DFT results

- TiN(111), with a full layer of O in the places of the next N, and H on one O in three, surface Ti atom (bonded to 2 O and 3 N, and to O of the adsorbate; 1.1 Å below the adsorbate-free surface's top heavy atom; one of 3 alike) beside reacted butanal (turned into C4H9O2 (with OH from the slab, on Ti)), coverage 1.08 per nm²: r2SCAN+rVV10 (remark: an idealized termination; other products may be lower) shortest Ti–O bond 1.97 Å, longest Ti-O bond distance 2.01 Å, shortest Ti–N bond 2.06 Å, longest Ti-N bond distance 2.12 Å, Ti–O(ads) bond length 2.14 Å
- bare, unpassivated (101) surface of the anatase polymorph of TiO2, surface Ti atom (bonded to 5 O, and to Cl of the adsorbate; 0.7 Å below the adsorbate-free surface's top heavy atom; one of 3 alike) beside the adsorbed product of the step HfCl4 → HfCl3* + Cl*, at a coverage of 0.86/nm²: r2SCAN+rVV10 (remark: the product may have lower forms) shortest Ti–O bond 1.84 Å, longest Ti-O bond distance 2.06 Å, Ti–Cl(ads) bond length 2.73 Å
- bare tetragonal SrTiO3(001), TiO2-ended, surface Ti atom (bonded to 5 O; 0.1 Å below the surface's top heavy atom; one of 8 alike): r2SCAN+rVV10 (remark: the real surface's full reconstruction is left out) shortest Ti–O bond 1.85 Å, longest Ti-O bond distance 2.05 Å
- SiO2(101) (α-cristobalite, single SiOH: 4.9 nm⁻²), Ti atom (in Cl3H2HfO3Ti; bonded to 2 O and 3 Cl) of the adsorbed product of the step Hf-O-H* + TiCl4 → Hf-O-TiCl3* + HCl (earlier: HfCl4 binds at O-H and loses Cl as HCl, then H2O replaces the grafted group's Cl with OH, releasing HCl (three times)), at a coverage of 0.61/nm²: r2SCAN+rVV10 (remark: the product may have lower forms) shortest Ti–O bond 1.78 Å, longest Ti-O bond distance 2.15 Å, shortest Ti–Cl bond 2.20 Å, longest Ti-Cl bond distance 2.29 Å, height relative to the topmost heavy atom of the surface before adsorption 2.5 Å